Computed values

Crystal	Symmetry	Theory	Result
ordered Ga0.5Al0.5P	Pmc21, #26	an optimally tuned hybrid (PBE-based, with a spin-orbit correction)	excess of the minimum direct energy gap over E_g as predicted by the optimally tuned hybrid 0.21 eV
BeGaSiN3	P21, #4	an optimally tuned hybrid (PBE-based, with a spin-orbit correction)	excess of the minimum direct energy gap over E_g as predicted by the optimally tuned hybrid 0.00 eV
Cs3NbTe4	Pnma, #62	an optimally tuned hybrid (PBE-based, with a spin-orbit correction)	excess of the minimum direct energy gap over E_g as predicted by the optimally tuned hybrid 0.00 eV
CaMg2Zr3N6	P-3m1, #164	an optimally tuned hybrid (PBE-based, with a spin-orbit correction)	excess of the minimum direct energy gap over E_g as predicted by the optimally tuned hybrid 0.68 eV
CsAlSi4Te10	I-4	an optimally tuned hybrid (PBE-based, with a spin-orbit correction)	excess of the minimum direct energy gap over E_g as predicted by the optimally tuned hybrid 0.05 eV
SrZn2N2	P-3m1	an optimally tuned hybrid (PBE-based, with a spin-orbit correction)	excess of the minimum direct energy gap over E_g as predicted by the optimally tuned hybrid 0.00 eV
disodium calcium diphosphate (Na2CaP2O7)	P-1, #2	an optimally tuned hybrid (PBE-based)	excess of the minimum direct energy gap over E_g as predicted by the optimally tuned hybrid 0.05 eV; SR exact-exchange weight from optimal tuning 37.4 %; mean-square spread of the Wannier orbital chosen for optimal tuning 0.93 Å²
Mg7Ge9O24	P1, #1	an optimally tuned hybrid (PBE-based, with a spin-orbit correction)	excess of the minimum direct energy gap over E_g as predicted by the optimally tuned hybrid 0.21 eV
HgAl2S4	I-4, #82	an optimally tuned hybrid (PBE-based, with a spin-orbit correction)	excess of the minimum direct energy gap over E_g as predicted by the optimally tuned hybrid 0.04 eV
Ga8Sb3Se8	P-3	an optimally tuned hybrid (PBE-based, with a spin-orbit correction)	excess of the minimum direct energy gap over E_g as predicted by the optimally tuned hybrid 0.00 eV
ScH2I	P-3m1, #164	an optimally tuned hybrid (PBE-based, with a spin-orbit correction)	excess of the minimum direct energy gap over E_g as predicted by the optimally tuned hybrid 0.21 eV
YAgO2	R-3m, #166	an optimally tuned hybrid (PBE-based, with a spin-orbit correction)	excess of the minimum direct energy gap over E_g as predicted by the optimally tuned hybrid 0.50 eV
RbAlTiO4	P21/m, #11	an optimally tuned hybrid (PBE-based, with a spin-orbit correction)	excess of the minimum direct energy gap over E_g as predicted by the optimally tuned hybrid 0.03 eV
tetragonal bismuth(III) oxyiodide	P4/nmm, #129	an optimally tuned hybrid (PBE-based, with a spin-orbit correction)	excess of the minimum direct energy gap over E_g as predicted by the optimally tuned hybrid 0.08 eV
coesite (SiO2)	C2/c	an optimally tuned hybrid (PBE-based)	excess of the minimum direct energy gap over E_g as predicted by the optimally tuned hybrid 0.20 eV; SR exact-exchange weight from optimal tuning 39.5 %; mean-square spread of the Wannier orbital chosen for optimal tuning 1.36 Å²
layered α-lithium aluminium oxide	-	an optimally tuned hybrid (PBE-based)	excess of the minimum direct energy gap over E_g as predicted by the optimally tuned hybrid 0.10 eV; SR exact-exchange weight from optimal tuning 35.5 %; mean-square spread of the Wannier orbital chosen for optimal tuning 0.85 Å²
Ca2GaSbO6	P21/c	an optimally tuned hybrid (PBE-based, with a spin-orbit correction)	excess of the minimum direct energy gap over E_g as predicted by the optimally tuned hybrid 0.12 eV
Rb6BaCa4Zr3O14	C2, #5	an optimally tuned hybrid (PBE-based, with a spin-orbit correction)	excess of the minimum direct energy gap over E_g as predicted by the optimally tuned hybrid 0.05 eV
LiTeO3	R3, #146	an optimally tuned hybrid (PBE-based, with a spin-orbit correction)	excess of the minimum direct energy gap over E_g as predicted by the optimally tuned hybrid 0.65 eV
ordered Ga0.5Al0.5Sb	P-4m2, #115	an optimally tuned hybrid (PBE-based, with a spin-orbit correction)	excess of the minimum direct energy gap over E_g as predicted by the optimally tuned hybrid 0.00 eV
B8 baria	-	an optimally tuned hybrid (PBE-based, with a spin-orbit correction)	excess of the minimum direct energy gap over E_g as predicted by the optimally tuned hybrid 0.00 eV
Os4ZnAl6Si	P21, #4	an optimally tuned hybrid (PBE-based, with a spin-orbit correction)	excess of the minimum direct energy gap over E_g as predicted by the optimally tuned hybrid 0.30 eV
Ga2TaSbO8	C2/c, #15	an optimally tuned hybrid (PBE-based, with a spin-orbit correction)	excess of the minimum direct energy gap over E_g as predicted by the optimally tuned hybrid 0.00 eV
monoclinic InGaO3	C2/m, #12	an optimally tuned hybrid (PBE-based, with a spin-orbit correction)	excess of the minimum direct energy gap over E_g as predicted by the optimally tuned hybrid 0.05 eV
MgCo2S4	Fd-3m	an optimally tuned hybrid (PBE-based)	excess of the minimum direct energy gap over E_g as predicted by the optimally tuned hybrid 0.53 eV; SR exact-exchange weight from optimal tuning 18.5 %; mean-square spread of the Wannier orbital chosen for optimal tuning 2.18 Å²
Mg3SiTe	R-3m, #166	an optimally tuned hybrid (PBE-based, with a spin-orbit correction)	excess of the minimum direct energy gap over E_g as predicted by the optimally tuned hybrid 0.84 eV
NaCdP	Pnma, #62	an optimally tuned hybrid (PBE-based, with a spin-orbit correction)	excess of the minimum direct energy gap over E_g as predicted by the optimally tuned hybrid 0.00 eV
anti-Ruddlesden-Popper Ba4Sb2O	-	an optimally tuned hybrid (PBE-based, with a spin-orbit correction)	excess of the minimum direct energy gap over E_g as predicted by the optimally tuned hybrid 0.00 eV
silver bismuth sulphide (AgBiS2)	Fd-3m, #227	an optimally tuned hybrid (PBE-based, with a spin-orbit correction)	excess of the minimum direct energy gap over E_g as predicted by the optimally tuned hybrid 0.67 eV
ordered Mg0.5Zn0.5SiP2	I-4, #82	an optimally tuned hybrid (PBE-based, with a spin-orbit correction)	excess of the minimum direct energy gap over E_g as predicted by the optimally tuned hybrid 0.00 eV
RuTeSe	P213	an optimally tuned hybrid (PBE-based, with a spin-orbit correction)	excess of the minimum direct energy gap over E_g as predicted by the optimally tuned hybrid 0.26 eV
TlLaS2	R-3m	an optimally tuned hybrid (PBE-based, with a spin-orbit correction)	excess of the minimum direct energy gap over E_g as predicted by the optimally tuned hybrid 0.45 eV